{"compound": "orthorhombic KNaS", "space_group": "Pnma", "method": "HSEsol", "theoretical minimum direct energy gap [eV]": 3.61, "crystal density [g/cm3]": 2.14, "decomposition energy (negative if stable) [meV atom⁻¹]": -23}
{"compound": "YbB6", "space_group": "Pm-3m", "method": "r2SCAN", "G [GPa]": 90, "modulus of elasticity [GPa]": 227}
{"compound": "rhombohedral CrO3V", "space_group": "R-3", "method": "r2SCAN", "V/N [Å³ per atom]": 9.8}
{"compound": "monoclinic LuN4Sr2Ta", "space_group": "P2/m", "method": "HSE06", "enthalpy of formation [eV atom⁻¹]": -1.19}